First-principles data

Formula	Space group	System	Functional	Result
F6KRh	R-3	at a pressure of 5 GPa	PBEsol	V/N 12.4 Å3/atom
MnPd	P4/mmm	-	HSE06	formation enthalpy -0.69 eV atom⁻¹
Mg2Sn3	R-3m	on the lattice of Mg2In3	PET-OMat-S (machine-learned potential)	lowest zone-center optical phonon frequency (negative if imaginary) 16.19 1/cm
Co2Ni3RhZn6	Immm	-	r2SCAN	formation enthalpy -0.16 eV atom⁻¹